[DFT-PBEsol] S5TaV [No. 6], P = 1.5 GPa: d_max from S to its first coordination shell = 2.375 Å, relative volume variation = -2.728 %
[DFT-PBEsol] Cd3S2Se2Zn [No. 6], -1.2% (001) biaxial strain: d_max from S to its first coordination shell = 2.533 Å, strain along the (001) plane normal = 1.031 %
[PBE+D3(BJ)] Bi4SSeTe4 [No. 12], P = 8 GPa: d_max from S to its first coordination shell = 2.901 Å, relative volume variation = -12.60 %
[DFT-r2SCAN] Cd4SeSTe2 [Pm], +1.2% biaxial strain in the (001) plane: d_max from S to its first coordination shell = 2.646 Å, strain along the (001) plane normal = -1.252 %
[DFT-r2SCAN] ordered ZnS0.6Se0.4 [No. 8], ε_[001] = +3%, uniaxial: d_max from S to its first coordination shell = 2.382 Å, strain averaged over the two transverse directions = -0.675 %
[DFT-PBE] Au4CdK2S4 [No. 72], +1.5% (010) biaxial strain: d_max from S to its first coordination shell = 2.329 Å
[PBE+D3(BJ)] MoSSe [Cm], +0.5% biaxial strain in the (100) plane: d_max from S to its first coordination shell = 2.416 Å, strain along the (100) plane normal = -0.190 %
[PBE+D3(BJ)] In4S3Te3 [Cm], -1% biaxial strain in the (100) plane: d_max from S to its first coordination shell = 2.702 Å, strain along the (100) plane normal = 0.771 %
[rVV10] Pd2TeSeS2 [P21], at 4 GPa: d_max from S to its first coordination shell = 2.615 Å, relative volume variation = -11.90 %
[DFT-PBE] MnS [Cmc21], -0.75% uniaxial strain along [100]: d_max from S to its first coordination shell = 2.380 Å, strain averaged over the two transverse directions = 0.248 %
[DFT (LDA)] Pb4SSeTe2 [C2/m], -0.75% uniaxial strain along [100]: d_max from S to its first coordination shell = 2.961 Å, strain averaged over the two transverse directions = 0.264 %
[DFT-PBE] AgInSSe [No. 24], -1% (010) biaxial strain: d_max from S to its first coordination shell = 2.556 Å, strain along the (010) plane normal = 1.363 %
[PBE+D3(BJ)] MoNb2S8W [No. 25]: d_max from S to its first coordination shell = 2.465 Å
[PBE+D3(BJ)] SnPtS4 [C2/m], -1% biaxial strain in the (100) plane: d_max from S to its first coordination shell = 2.558 Å, strain along the (100) plane normal = 1.383 %
[PBE+D3(BJ)] MoReS4 [Pmma], +1.5% uniaxial strain along [010]: d_max from S to its first coordination shell = 2.434 Å, strain averaged over the two transverse directions = -0.386 %
[PBE+D3(BJ)] I2SSb2Se [No. 11], ε_[001] = -2.4%, uniaxial: d_max from S to its first coordination shell = 2.688 Å, strain averaged over the two transverse directions = 0.618 %
[rev-vdW-DF2] Ge4SSe2Te [No. 6], +1% (001) biaxial strain: d_max from S to its first coordination shell = 2.534 Å, strain along the (001) plane normal = -0.419 %
[DFT-r2SCAN] S4SnSr2 [No. 40], ε_[100] = -2%, uniaxial: d_max from S to its first coordination shell = 2.427 Å, strain averaged over the two transverse directions = 0.737 %
[DFT-PBE] Bi3Li2NaS6 [No. 12], +3% (010) biaxial strain: d_max from S to its first coordination shell = 2.990 Å, strain along the (010) plane normal = -1.499 %
[DFT-r2SCAN] AlGaIn2OS5 [No. 8], ε_[010] = -3.6%, uniaxial: d_max from S to its first coordination shell = 2.815 Å, strain averaged over the two transverse directions = 0.847 %
[DFT-PBE] Cd5S3SeTe [No. 44], P = 2 GPa: d_max from S to its first coordination shell = 2.563 Å, relative volume variation = -3.784 %
[DFT-PBEsol] beta-ferrous sulfate, ε_[001] = +2%, uniaxial: d_max from S to its first coordination shell = 1.512 Å, strain averaged over the two transverse directions = -0.580 %
[DFT-r2SCAN] In2TeS [Fmmm], +0.8% uniaxial strain along [001]: d_max from S to its first coordination shell = 2.506 Å, strain averaged over the two transverse directions = -0.164 %
[DFT-PBEsol] OSTa [No. 31]: d_max from S to its first coordination shell = 2.567 Å
[rev-vdW-DF2] Ge2SSe3Sn2 [No. 6], +2.4% (001) biaxial strain: d_max from S to its first coordination shell = 2.552 Å, strain along the (001) plane normal = -1.353 %
[PBE+D3(BJ)] Mo2NbReS8 [No. 44], +0.75% (010) biaxial strain: d_max from S to its first coordination shell = 2.451 Å, strain along the (010) plane normal = -0.257 %
[DFT-PBEsol] orthorhombic indium monosulfide: d_max from S to its first coordination shell = 2.574 Å
[DFT-PBEsol] Ni3Rb2S4 [No. 69]: d_max from S to its first coordination shell = 2.188 Å
[DFT-PBE] O2RhS2Sr2 [No. 44], ε_[001] = +1.5%, uniaxial: d_max from S to its first coordination shell = 2.651 Å, strain averaged over the two transverse directions = -0.346 %
[PBE+D3(BJ)] S3Se5Ti3W [No. 6], +0.75% (001) biaxial strain: d_max from S to its first coordination shell = 2.463 Å, strain along the (001) plane normal = -0.429 %
[DFT-r2SCAN] CuSScTe [No. 25], ε_[001] = -1%, uniaxial: d_max from S to its first coordination shell = 2.441 Å
[DFT-PBE] MoReS2Te2 [No. 44]: d_max from S to its first coordination shell = 2.360 Å